Simulation summary

monoclinic Sn3Zn2SeSTe3 [Cm], in the Pb3Zn2SeSTe3 lattice by PBEsol -> calculated band gap 0.27 eV
trigonal ordered AlP0.5Sb0.5 [P3m1], under 4 GPa by GAM -> calculated band gap 0.48 eV
hexagonal WSnMo2S8 [P-6m2] by HSE06+D3(BJ) -> calculated band gap 0.45 eV
hexagonal Sc2GeO [P63/mmc] by MS-PBEl -> calculated band gap 0.00 eV
orthorhombic MgCd2S2Se [Imm2] by GLLB-SC -> calculated band gap 2.80 eV
2H-YCuO2 [P63/mmc], +1.2% shear, axes [11-20] and [1-100] by TM -> calculated band gap 2.62 eV [experiment: unstrained YCuO2 (phase not stated): optical gap 3.5 eV]
tetragonal PtAu [P4/mmm], superlattice with a 3 + 3 repeat by HSE06 -> calculated band gap 0.00 eV [experiment: Au0.5Pt0.5 (alloy): band gap 0 eV (metallic, no gap)]
trigonal Y3Sb2S [P-3m1] by r2SCAN -> calculated band gap 0.00 eV
tetragonal Sc4BiSb3Te4 [I4mm] by HSE06 -> calculated band gap 0.00 eV
monoclinic La3YLu2Se3S3 [Cm] by BEEF-vdW -> calculated band gap 0.00 eV
tetragonal CsRbCd2P2 [P4mm], +0.8% isotropic strain within the (001) plane by PBEsol -> calculated band gap 0.43 eV
hexagonal WNi3 [P63/mmc] by PBEsol+DMFT -> calculated band gap 0.00 eV